First-principles data

rev-vdW-DF2 run on hydroxylated α-Al2O3(0001), with 15.3 bridging OH per nm², band of the Al-O stretch of OH bonded to two Al and Zn (one mode per cell) at the reacting site after the step O-SiMe3* + ZnEt2 → O-ZnEt* + SiMe3Et (earlier: SiMe3(NMe2) binds at O-H and loses NMe2 as HNMe2), 1.4 nm² cell (remark: not checked against measurements; the product may have lower forms; less sure, as it couples to atoms that were held) finished: IR intensity per cell with the field normal to the surface = 5.3 km/mol
rev-vdW-DF2 run on α-cristobalite SiO2(101) with 4.9 single silanols per nm², band of the antisymmetric deformation of CH3 bonded to C (4 modes per cell) at the reacting site after the step O-SiMe3* + AlMe2(OiPr) → O-AlMe(OiPr)* + SiMe4 (earlier: SiMe3(NMe2) binds at O-H and loses NMe2 as HNMe2), 1.6 nm² cell (remark: not checked against measurements; the product may have lower forms) finished: IR intensity per cell with the field normal to the surface = 2.5 km/mol